Calculated properties

Crystal, Symmetry, Theory, Result
Ti6Ba2O13, #12, r2SCAN+U, elastic stiffness C46 2.8 GPa
TiCoGa5, P4/mmm, r²SCAN, "Drude plasma frequency 4.81 eV; r.m.s. Fermi speed 6.11 ×10⁵ m/s; bulk resistivity × electron mean free path 13.5 ×10⁻¹⁶ Ω m²; minimum unscreened plasma frequency 3.64 eV; ω_p,max 5.30 eV; product of resistivity and electron mean free path along the most favourable axis 11.4 ×10⁻¹⁶ Ω m²"
Fe2MoTa3, #123, r²SCAN, unscreened Drude ħω_p 3.62 eV; smallest principal value of unscreened ħω_p 2.52 eV; lowest-energy plasmon 21.90 eV; fraction of incident sunlight absorbed by an opaque specimen 39 %; visible light transmission (VLT) through a 10 nm film 13 %; bandwidth of hyperbolic dispersion 0.00 eV
Na3Ca2MoO6, C2/m, HSE06, calculated energy gap 2.06 eV
La2RhCu, P21/m, r²SCAN, reflectance at 450 nm 51 %; reflectance at 550 nm 50 %; reflectance at 633 nm 53 %; reflectance at 650 nm 53 %
Zr2PuMg3N6, #12, r2SCAN shifted to the HSE06 gap, n at 589 nm along the indicatrix axis 38° from the crystallographic c axis 2.76; refractive index at 589 nm for light polarized at 49° to a 3.45; refractive index for 589 nm light polarised parallel to the b-axis 3.68
Au5Ag, #8, r²SCAN, mean atoms-in-molecules (AIM) charge on Ag 0.27 e; mean atoms-in-molecules (AIM) charge on Au -0.05 e
WPtCuO6, #7, r2SCAN+U, AFM–PM transition temperature T_N 13 K; mean-field critical temperature 20 K; Curie-Weiss temperature θ_CW -13 K; magnon bandwidth W 11 meV; maximum magnon propagation speed 6.0 km s⁻¹; smallest spin wave velocity 3.2 km s⁻¹
RbFrAs3, #69, r2SCAN+rVV10 shifted to the HSE06 gap, long-wavelength refractive index 2.72; ε_∞ 7.39; optical birefringence (λ → ∞) 0.846; birefringence at 589 nm 1.138; photon energy at which the direct absorption coefficient reaches 1 μm⁻¹ 1.13 eV; calculated excess of the optical onset over the energy gap 0.28 eV
Cu5Y3, #63, r²SCAN, formation energy -0.24 eV/atom
Ta4Fe2N, Fd-3m, r2SCAN with spin–orbit coupling, orbital moment μ_L of Fe for spins parallel to the a axis 0.067 Bohr magnetons
ScFeSr2AsO3, #129, r²SCAN, hole effective mass m_h* in the (001) plane 0.70 m₀